ZrTiNi$_2$Ge$_4$ (P4mm), at 10 GPa by HSE06 hybrid DFT (remark: without LO-TO splitting) -> ω$_{max}$(Γ) 300 cm⁻¹